[DFT (r2SCAN)] SnGe3Si2N8 (Pm), In substituting for Ge (site 2 of 3), 1 in 6: calculated widest gap near the Fermi level = 2.174 eV, calculated gap between filled and empty levels = 0.000 eV
[DFT (PBE)] NiPdB (Pmn21): lattice constant a = 3.063 Å, lattice constant b = 4.519 Å, lattice constant c = 4.952 Å, density = 8.525 g/cm³, mean distance to the nearest neighbour = 2.020 Å, shortest distance between two atoms = 1.969 Å